DFT results

An O atom (bonded to 2 In and 1 Ga; 3.10 Å from the defect) at an O vacancy (charge +2; the missing O was bonded to 1 In, 1 Ga and 1 Zn; nearest metals In at 2.2 Å, Zn at 2.2 Å, Ga at 2.8 Å, Zn at 3.1 Å and In at 3.5 Å) in low-density amorphous InGaZnO4 (5.24 g/cm³) was studied in r2SCAN meta-GGA (remark: such values missed their lab check; a learned potential made the glass; includes a lasting rearrangement of the glass), where its ¹⁷O quadrupole coupling C_Q (eQV_zz/h) equals 5.30 MHz and its η (EFG) equals 0.24.